Formula; Symmetry; Case; Method; Remark; Result
LiAgCu4Ga2S8; Amm2; +1% biaxial strain in the (010) plane; DFT (r2SCAN); -; "unit-cell parameter a 7.712 Å; b 7.565 Å; unit-cell edge length c 10.44 Å; calculated density 4.171 g/cc; average nearest-neighbor distance 2.286 Å; smallest first-neighbour distance of gallium 2.266 Å"
Fe2Co3Pt; P-3m1; uniaxially strained by -1.2% along [0001]; EAM (force field); -; V/N 11 Å3/atom
C4H10N4Te2; P-1; at 4 GPa; r²SCAN+D3(BJ)-ATM; -; hole eff. mass (directional harmonic avg.) 1.185 m_e
TiCo3; R-3m; -; DFT (r2SCAN); doubtful; "calculated density 8.026 g/cc; average nearest-neighbor distance 2.482 Å; unit-cell parameter a 5.072 Å; unit-cell edge length c 18.78 Å; Ti-site bond length averaged over the 12 nearest neighbours 2.554 Å"
Ba2Ag2S2Se; C2/m; -; M08-SO; -; computed E_g 3.7 eV
UCdO4; Cmmm; +1.6% uniaxial strain along [001]; BEEF-vdW; -; "strain energy per atom 2.559 meV per atom; applied uniaxial stress (σ > 0 for tension) 3.425 GPa"
Li2ReBr6; P-31m; -; r²SCAN+rVV10; not the ground state; "unit-cell parameter a 6.539 Å; unit-cell edge length c 6.222 Å; calculated density 4.897 g/cc; average nearest-neighbor distance 2.560 Å"
FeO2Cl; C2/m; -; DFT (r2SCAN); -; net spin moment 0.0 μB/atom